First-principles data

r²SCAN+rVV10 run on silicon germanium aluminum oxide glass (Ge/(Si+Ge+Al) = 0.15, Al/(Si+Ge+Al) = 0.14) (remark: a learned potential made the glass) finished: harmonic cV at 100 K = 0.252 J g⁻¹ K⁻¹, harmonic cV at 150 K = 0.391 J g⁻¹ K⁻¹, harmonic cV at 200 K = 0.506 J g⁻¹ K⁻¹, harmonic cV at 250 K = 0.603 J g⁻¹ K⁻¹, harmonic cV at 300 K = 0.683 J g⁻¹ K⁻¹, harmonic cV at 400 K = 0.805 J g⁻¹ K⁻¹